{"compound": "symmetric Σ7 (321)[1̄11] tilt grain boundary in NiAl (CsCl structure) decorated with Co on Ni sites", "system": "1.09 solute atoms per nm²", "method": "DFT-LDA", "remark": "the functionals differ on the solute's moment", "magnetic moment of the Co solute [μB]": 0.00}